Computed values

Within r²SCAN, amorphous Ni61Nb25Si14 (remark: a learned potential made the glass) is found to have a density ρ of 8.321 g/cc, an average number of nearest neighbors per atom of 12.1, a mean bond length ⟨d⟩ of 2.604 Å and a ΔEf of -0.275 eV/atom.

Within r2SCAN+rVV10, amorphous As-Te-Se (39 at.% Te and 21 at.% Se, balance As) (remark: a learned potential made the glass) is found to have a density ρ of 5.092 g/cc, a Young's modulus E of 18.4 GPa, an average number of nearest neighbors per atom of 2.44, a mean bond length ⟨d⟩ of 2.578 Å and a ΔEf of 0.0664 eV/atom.

amorphous aluminum tantalum lanthanum oxide (Al0.56Ta0.32La0.12O1.82) was studied in r2SCAN+rVV10 (remark: a learned potential made the glass), where its density ρ equals 5.601 g/cc, its Young's modulus E equals 111 GPa, its mean number of nearest neighbours around a cation equals 5.27, its mean bond length ⟨d⟩ equals 1.989 Å and its ΔEf equals -3.22 eV/atom.

amorphous Hf67Sr22Ti11 oxide was studied in r2SCAN+rVV10 (remark: a learned potential made the glass), where its density ρ equals 7.724 g/cc, its Young's modulus E equals 121 GPa, its mean number of nearest neighbours around a cation equals 6.38, its mean bond length ⟨d⟩ equals 2.209 Å and its ΔEf equals -3.63 eV/atom.

Within r2SCAN+rVV10, amorphous Hf47Al31Si22 oxide (remark: a learned potential made the glass) is found to have a density ρ of 6.223 g/cc, a Young's modulus E of 122 GPa, a mean number of nearest neighbours around a cation of 5.25, a mean bond length ⟨d⟩ of 1.947 Å and a ΔEf of -3.39 eV/atom.

Within r2SCAN+rVV10, amorphous aluminum zinc silicon germanium oxide (Al0.34Zn0.29Si0.2Ge0.17O1.54) (remark: a learned potential made the glass) is found to have a density ρ of 3.771 g/cc, a Young's modulus E of 90.6 GPa, a mean number of nearest neighbours around a cation of 4.32, a mean bond length ⟨d⟩ of 1.826 Å and a ΔEf of -2.47 eV/atom.

Within r2SCAN+rVV10, amorphous zirconium tantalum hafnium oxide (Zr0.59Ta0.34Hf0.07O2.17) (remark: a learned potential made the glass) is found to have a density ρ of 6.636 g/cc, a Young's modulus E of 122 GPa, a mean number of nearest neighbours around a cation of 6.29, a mean bond length ⟨d⟩ of 2.082 Å and a ΔEf of -3.42 eV/atom.

amorphous Fe58B24Co18 was studied in r²SCAN (remark: a learned potential made the glass), where its density ρ equals 7.477 g/cc, its average number of nearest neighbors per atom equals 12.1, its mean bond length ⟨d⟩ equals 2.436 Å and its ΔEf equals -0.00940 eV/atom.

amorphous Te-Ge-Sb (32 at.% Ge and 10 at.% Sb, balance Te) was studied in r2SCAN+rVV10 (remark: a learned potential made the glass), where its density ρ equals 5.600 g/cc, its Young's modulus E equals 24.7 GPa, its average number of nearest neighbors per atom equals 2.82, its mean bond length ⟨d⟩ equals 2.761 Å and its ΔEf equals 0.0413 eV/atom.

Within r2SCAN+rVV10, amorphous tantalum hafnium strontium lutetium oxide (Ta0.66Hf0.18Sr0.11Lu0.05O2.195) (remark: a learned potential made the glass) is found to have a density ρ of 7.685 g/cc, a Young's modulus E of 87.0 GPa, a mean number of nearest neighbours around a cation of 6.03, a mean bond length ⟨d⟩ of 2.100 Å and a ΔEf of -3.23 eV/atom.

amorphous HfZrAlON (23.5 at.% Hf, 8.6 at.% Zr, 3.6 at.% Al, 54.1 at.% O and 10.3 at.% N) was studied in r2SCAN+rVV10 (remark: a learned potential made the glass), where its density ρ equals 8.066 g/cc, its Young's modulus E equals 146 GPa, its mean number of nearest neighbours around a cation equals 6.00, its mean bond length ⟨d⟩ equals 2.096 Å and its ΔEf equals -3.31 eV/atom.

Within r2SCAN+rVV10, amorphous indium hafnium gallium silicon oxide (In0.76Hf0.14Ga0.05Si0.05O1.595) (remark: a learned potential made the glass) is found to have a density ρ of 6.987 g/cc, a Young's modulus E of 112 GPa, a mean number of nearest neighbours around a cation of 5.59, a mean bond length ⟨d⟩ of 2.126 Å and a ΔEf of -2.16 eV/atom.

Within r2SCAN+rVV10, amorphous niobium aluminum oxide (Nb0.53Al0.47O2.03) (remark: a learned potential made the glass) is found to have a density ρ of 4.046 g/cc, a Young's modulus E of 101 GPa, a mean number of nearest neighbours around a cation of 5.16, a mean bond length ⟨d⟩ of 1.900 Å and a ΔEf of -2.99 eV/atom.

amorphous tin zinc zirconium hafnium oxide (Sn0.33Zn0.3Zr0.23Hf0.14O1.7) was studied in r2SCAN+rVV10 (remark: a learned potential made the glass), where its density ρ equals 6.446 g/cc, its Young's modulus E equals 122 GPa, its mean number of nearest neighbours around a cation equals 5.56, its mean bond length ⟨d⟩ equals 2.068 Å and its ΔEf equals -2.49 eV/atom.

Within r2SCAN+rVV10, amorphous SiBON (29.8 at.% Si, 9.9 at.% B, 32 at.% O and 28.3 at.% N) (remark: a learned potential made the glass) is found to have a density ρ of 2.470 g/cc, a Young's modulus E of 125 GPa, a mean number of nearest neighbours around a cation of 3.74, a mean bond length ⟨d⟩ of 1.636 Å and a ΔEf of -1.89 eV/atom.

Within r²SCAN, Zr-Ni glass (24 at.% Ni, balance Zr) (remark: a learned potential made the glass) is found to have a density ρ of 6.922 g/cc, an average number of nearest neighbors per atom of 12.4, a mean bond length ⟨d⟩ of 3.061 Å and a ΔEf of -0.105 eV/atom.

Within r2SCAN+rVV10, amorphous SiAlON (23.9 at.% Si, 15.3 at.% Al, 40.7 at.% O and 20.1 at.% N) (remark: a learned potential made the glass) is found to have a density ρ of 2.880 g/cc, a Young's modulus E of 149 GPa, a mean number of nearest neighbours around a cation of 4.11, a mean bond length ⟨d⟩ of 1.738 Å and a ΔEf of -2.34 eV/atom.

amorphous Si79Al21 oxynitride with 62% N was studied in r2SCAN+rVV10 (remark: a learned potential made the glass), where its density ρ equals 2.887 g/cc, its Young's modulus E equals 184 GPa, its mean number of nearest neighbours around a cation equals 4.06, its mean bond length ⟨d⟩ equals 1.739 Å and its ΔEf equals -1.75 eV/atom.

Within r2SCAN+rVV10, amorphous Ge22Se66S12 (remark: a learned potential made the glass) is found to have a density ρ of 3.937 g/cc, a Young's modulus E of 13.4 GPa, an average number of nearest neighbors per atom of 2.44, a mean bond length ⟨d⟩ of 2.346 Å and a ΔEf of -0.127 eV/atom.

Within r2SCAN+rVV10, amorphous HfZrON (35.9 at.% Hf, 2.3 at.% Zr, 32.8 at.% O and 29.1 at.% N) (remark: a learned potential made the glass) is found to have a density ρ of 9.752 g/cc, a Young's modulus E of 166 GPa, a mean number of nearest neighbours around a cation of 5.90, a mean bond length ⟨d⟩ of 2.133 Å and a ΔEf of -2.73 eV/atom.

Within a learned potential, amorphous Al-Y-O (cation ratio Al:Y = 66:34) is found to have a density ρ of 3.828 g/cc, a number density of atoms of 80.01 atoms/nm³ and a mean cation co-ordination number of 5.107.

Within r²SCAN, Zr-Cu-Ni glass (26 at.% Cu and 7 at.% Ni, balance Zr) (remark: a learned potential made the glass) is found to have a density ρ of 7.040 g/cc, an average number of nearest neighbors per atom of 12.2, a mean bond length ⟨d⟩ of 3.011 Å and a ΔEf of -0.0367 eV/atom.

amorphous zirconium lanthanum yttrium hafnium oxide (Zr0.35La0.24Y0.21Hf0.2O1.775) was studied in r2SCAN+rVV10 (remark: a learned potential made the glass), where its density ρ equals 6.426 g/cc, its Young's modulus E equals 122 GPa, its mean number of nearest neighbours around a cation equals 6.60, its mean bond length ⟨d⟩ equals 2.262 Å and its ΔEf equals -3.76 eV/atom.

Within r²SCAN, Co-Y glass (12 at.% Y, balance Co) (remark: a learned potential made the glass) is found to have a density ρ of 7.964 g/cc, an average number of nearest neighbors per atom of 12.2, a mean bond length ⟨d⟩ of 2.632 Å and a ΔEf of 0.0385 eV/atom.